First-principles data

amorphous In-Ga oxide (In:Ga = 2:1), In atom (bonded to 5 O; 2.29 Å from the defect) at an O vacancy (charge +2; the missing O was bonded to 3 In; nearest metals In at 2.3 Å, In at 2.6 Å, Ga at 2.9 Å, In at 3.3 Å and Ga at 3.4 Å)
functional: HSE06 on r2SCAN geometries
remark: such values missed their lab check, which had only other elements; a learned potential made the glass
quadrupole coupling C_Q of ¹¹⁵In: 257 MHz

amorphous 2:3:1 indium-gallium-zinc oxide, In atom (bonded to 4 O and 1 H; to 5 O without the defect; 2.13 Å from the defect) at an O vacancy holding one H (charge +1; as H on metal; the missing O was bonded to 3 In; nearest metals In at 2.0 Å, In at 2.1 Å, In at 2.4 Å, Ga at 3.1 Å and Zn at 3.3 Å)
functional: HSE06 on r2SCAN geometries
remark: such values missed their lab check, which had only other elements; a learned potential made the glass
quadrupole coupling C_Q of ¹¹⁵In: 113 MHz